* 4H-silicon carbide, silicon-site vanadium paired with silicon-site arsenic, 4H polytype, charge +1, spin 1/2, on the hexagonal site of Si and the quasi-cubic site of Si, about Cs symmetry, nucleus: Si with 4 C at 1.87 to 1.90 Å, 3.04 Å from the atom with the most spin: r²SCAN on HSE06 geometries (remark: the isotropic part lacks core polarization) ²⁹Si isotropic hyperfine coupling constant -47.2 MHz, anisotropic ²⁹Si hyperfine constant b (A∥ = a + 2b) -2.61 MHz